{"compound": "IrAgIn4", "space_group": "I4/mcm", "method": "r²SCAN", "electrons per atom (filled shells, In 5p)": 2.0, "band centre from the Fermi level (filled shells, In 5p) [eV]": -3.60}
{"compound": "Ba2MnSbSe5", "space_group": "Cmc21", "method": "r2SCAN+rVV10", "electrons per atom (filled shells, Sb 5p)": 2.4, "electrons per atom (filled shells, Se 4p)": 5.0, "band centre from the Fermi level (filled shells, Se 4p) [eV]": -2.09}
{"compound": "Co4As3S5", "space_group": "R3", "method": "r²SCAN", "electrons per atom (filled shells, S 3p)": 4.4, "band centre from the Fermi level (filled shells, S 3p) [eV]": -5.30}
{"compound": "beta-Ga2Se3", "space_group": "Cc", "method": "r²SCAN", "electrons per atom (filled shells, Ga 4s)": 1.0, "band centre from the valence band top (filled shells, Ga 4s) [eV]": -7.22, "electrons per atom (filled shells, Ga 4p)": 1.7, "electrons per atom (filled shells, Se 4p)": 4.4, "band centre from the valence band top (filled shells, Se 4p) [eV]": -2.63}
{"compound": "YSc2O4", "space_group": "Cmcm", "method": "r²SCAN", "electrons per atom (filled shells, Y 4d)": 1.3, "band centre from the Fermi level (filled shells, Y 4d) [eV]": -6.74, "electrons per atom (filled shells, Sc 3d)": 1.4, "band centre from the Fermi level (filled shells, Sc 3d) [eV]": -5.70, "electrons per atom (filled shells, O 2p)": 5.0, "band centre from the Fermi level (filled shells, O 2p) [eV]": -6.71}
{"compound": "Y2Au", "space_group": "Pnma", "method": "r²SCAN", "electrons per atom (filled shells, Y 4d)": 2.1, "band centre from the Fermi level (filled shells, Y 4d) [eV]": -1.64, "electrons per atom (filled shells, Au 5d)": 9.5, "band centre from the Fermi level (filled shells, Au 5d) [eV]": -5.07}
{"compound": "MgV6Ge6", "space_group": "P6/mmm", "method": "r²SCAN", "electrons per atom (filled shells, V 3d)": 4.0, "band centre from the Fermi level (filled shells, V 3d) [eV]": -1.74, "electrons per atom (filled shells, Ge 4s)": 1.5, "band centre from the Fermi level (filled shells, Ge 4s) [eV]": -8.91, "electrons per atom (filled shells, Ge 4p)": 3.0, "band centre from the Fermi level (filled shells, Ge 4p) [eV]": -3.18}
{"compound": "Nb8Co2PdSb4", "space_group": "I-42m", "method": "r²SCAN", "electrons per atom (filled shells, Sb 5s)": 1.4, "band centre from the Fermi level (filled shells, Sb 5s) [eV]": -10.52, "electrons per atom (filled shells, Sb 5p)": 3.5, "band centre from the Fermi level (filled shells, Sb 5p) [eV]": -3.91}
{"compound": "La4PdIn12", "space_group": "Im-3m", "method": "r²SCAN", "electrons per atom (filled shells, In 5s)": 1.1, "band centre from the Fermi level (filled shells, In 5s) [eV]": -5.36, "electrons per atom (filled shells, In 5p)": 1.9, "band centre from the Fermi level (filled shells, In 5p) [eV]": -2.64}
{"compound": "Sr6AsS4", "space_group": "Cmcm", "method": "r2SCAN+rVV10", "electrons per atom (filled shells, As 4s)": 1.8, "band centre from the Fermi level (filled shells, As 4s) [eV]": -10.34, "electrons per atom (filled shells, As 4p)": 4.9, "band centre from the Fermi level (filled shells, As 4p) [eV]": -2.28, "electrons per atom (filled shells, S 3p)": 5.4, "band centre from the Fermi level (filled shells, S 3p) [eV]": -4.16}
{"compound": "BaZnAl2", "space_group": "R-3m", "method": "r²SCAN", "electrons per atom (filled shells, Ba 5p)": 6.0, "band centre from the Fermi level (filled shells, Ba 5p) [eV]": -13.75, "electrons per atom (filled shells, Zn 3d)": 9.9, "band centre from the Fermi level (filled shells, Zn 3d) [eV]": -7.78, "electrons per atom (filled shells, Al 3p)": 2.8, "band centre from the Fermi level (filled shells, Al 3p) [eV]": -2.54}
{"compound": "Sr2Ru7O18", "space_group": "P-1", "method": "r²SCAN", "electrons per atom (filled shells, Ru 4d)": 5.7, "band centre from the valence band top (filled shells, Ru 4d) [eV]": -4.19, "electrons per atom (filled shells, O 2p)": 4.8, "band centre from the valence band top (filled shells, O 2p) [eV]": -4.35}
{"compound": "BaAgAu4In2", "space_group": "R-3m", "method": "r²SCAN", "electrons per atom (filled shells, Ba 5p)": 6.0, "band centre from the Fermi level (filled shells, Ba 5p) [eV]": -13.61, "electrons per atom (filled shells, Ag 4d)": 9.9, "band centre from the Fermi level (filled shells, Ag 4d) [eV]": -4.74, "electrons per atom (filled shells, Au 5d)": 9.7, "band centre from the Fermi level (filled shells, Au 5d) [eV]": -4.49}
{"compound": "K2P2O5F2", "space_group": "C2/c", "method": "r²SCAN", "electrons per atom (filled shells, K 3p)": 6.0, "band centre from the valence band top (filled shells, K 3p) [eV]": -10.51, "electrons per atom (filled shells, P 3p)": 1.1, "band centre from the valence band top (filled shells, P 3p) [eV]": -4.94, "electrons per atom (filled shells, O 2p)": 5.0, "band centre from the valence band top (filled shells, O 2p) [eV]": -2.20}
{"compound": "Sr3PdIn3Sn2", "space_group": "P-62m", "method": "r²SCAN", "electrons per atom (filled shells, Pd 4d)": 9.4, "band centre from the Fermi level (filled shells, Pd 4d) [eV]": -2.66, "electrons per atom (filled shells, In 5s)": 1.3, "band centre from the Fermi level (filled shells, In 5s) [eV]": -5.38, "electrons per atom (filled shells, In 5p)": 2.3, "band centre from the Fermi level (filled shells, In 5p) [eV]": -2.44}
{"compound": "NbNi8RhAl2", "space_group": "P4/mmm", "method": "r²SCAN", "electrons per atom (filled shells, Al 3p)": 2.4, "band centre from the Fermi level (filled shells, Al 3p) [eV]": -4.29}
{"compound": "HfPd7Sb2", "space_group": "I4/mmm", "method": "r²SCAN", "electrons per atom (filled shells, Hf 5d)": 2.7, "band centre from the Fermi level (filled shells, Hf 5d) [eV]": -3.65, "electrons per atom (filled shells, Pd 4d)": 9.3, "band centre from the Fermi level (filled shells, Pd 4d) [eV]": -3.59, "electrons per atom (filled shells, Sb 5s)": 1.6, "band centre from the Fermi level (filled shells, Sb 5s) [eV]": -10.31}
{"compound": "HfTi2", "space_group": "Cmcm", "method": "r²SCAN", "electrons per atom (filled shells, Hf 5d)": 3.2, "band centre from the Fermi level (filled shells, Hf 5d) [eV]": -1.75, "electrons per atom (filled shells, Ti 3d)": 2.9, "band centre from the Fermi level (filled shells, Ti 3d) [eV]": -1.39}
{"compound": "Zr3Mn2In", "space_group": "P4/mmm", "method": "r²SCAN", "electrons per atom (filled shells, In 5p)": 2.3, "band centre from the Fermi level (filled shells, In 5p) [eV]": -2.74}
{"compound": "CaRh2Al", "space_group": "P4/mmm", "method": "r²SCAN", "electrons per atom (filled shells, Rh 4d)": 8.7, "band centre from the Fermi level (filled shells, Rh 4d) [eV]": -2.10, "electrons per atom (filled shells, Al 3p)": 2.0, "band centre from the Fermi level (filled shells, Al 3p) [eV]": -3.50}
{"compound": "Y2Au3Ga5", "space_group": "P-4m2", "method": "r²SCAN", "electrons per atom (filled shells, Ga 4p)": 2.4, "band centre from the Fermi level (filled shells, Ga 4p) [eV]": -3.61}
{"compound": "NaZn13-type LaCo13", "method": "r²SCAN", "electrons per atom (filled shells, La 5d)": 2.5, "band centre from the Fermi level (filled shells, La 5d) [eV]": -2.78, "electrons per atom (filled shells, La 4f)": 0.2, "band centre from the Fermi level (filled shells, La 4f) [eV]": -2.10, "electrons per atom (filled shells, Co 3d)": 7.8, "band centre from the Fermi level (filled shells, Co 3d) [eV]": -2.86}
{"compound": "Y4PdSe2S", "space_group": "P2/m", "method": "r²SCAN", "electrons per atom (filled shells, S 3p)": 4.7, "band centre from the Fermi level (filled shells, S 3p) [eV]": -5.19}
{"compound": "TiRhPdSn", "space_group": "I-4m2", "method": "r²SCAN", "electrons per atom (filled shells, Sn 5s)": 1.3, "band centre from the Fermi level (filled shells, Sn 5s) [eV]": -8.77, "electrons per atom (filled shells, Sn 5p)": 3.0, "band centre from the Fermi level (filled shells, Sn 5p) [eV]": -4.04}